monoclinic aluminium niobate (100) surface (space group C2/m), 5.8 Å film by GGA-PBE -> mean distance to the nearest neighbour 1.853 Å, distance between the film's outermost nuclei 4.081 Å, shortest distance between two atoms 1.816 Å